Simulation summary

Within rev-vdW-DF2, CH2OH on Si-terminated NbSi2(10-12) is found to have a net Bader charge on the adsorbate of -0.69 e, a work function change on adsorption (one adsorbate per 1.53 nm²) of -0.28 eV and a highest harmonic wavenumber of the adsorbate of 3422 cm-1.
Within rev-vdW-DF2, AlH3I_ads on molybdenum (110) (remark: some starts fell apart, so it may be short-lived) is found to have a net Bader charge on the adsorbate of -0.52 e, a work function change on adsorption (one adsorbate per 1.12 nm²) of -0.25 eV and a highest harmonic wavenumber of the adsorbate of 1384 cm-1.
Within r2SCAN+rVV10, SiF4 adsorbed on the bare (111) facet of Cu (1.14 intact molecules per nm²) is found to have a net Bader charge on the adsorbate of -0.07 e and a work function change on adsorption of -0.13 eV.
Si2H6 adsorbed on Ru(0001) with an O precoverage of 5.9 nm⁻² (periodic surface cell of 1.02 square nanometres) was studied in rev-vdW-DF2 (remark: an adsorbate has partly split; it may split as it lands), where its net Bader charge on the adsorbate equals 0.52 e, its work function change on adsorption equals -0.61 eV and its highest harmonic wavenumber of the adsorbate equals 2158 cm-1.
hexafluoroacetylacetone (enol) adsorbed on Ir(111), with a quarter layer of O in fcc hollows (2×2) (0.98 intact molecules per nm²) was studied in r2SCAN+rVV10 (remark: a bond of the surface opens), where its net Bader charge on the adsorbate equals 0.32 e and its work function change on adsorption equals -0.09 eV.
CF2 on the bare p(2×2)-reconstructed Si(100) surface with buckled dimers (0.85 intact molecules per nm²) was studied in r2SCAN+rVV10, where its net Bader charge on the adsorbate equals -1.26 e and its vacuum level shift on adsorption equals 0.18 eV.
Within r2SCAN+rVV10, Cr(CO)6 adsorbed on TiN(111), with a full layer of NH in the places of the next N (coverage 1.08 per nm², intact) (remark: an idealized termination) is found to have a net Bader charge on the adsorbate of -0.06 e and a work function change on adsorption of 0.20 eV.
Within rev-vdW-DF2, Al(C2H5)Cp adsorbed on Al/Co-terminated CoAl(110) is found to have a net Bader charge on the adsorbate of -0.33 e, a work function change on adsorption (one adsorbate per 0.91 nm²) of -0.79 eV and a highest harmonic wavenumber of the adsorbate of 3042 cm-1.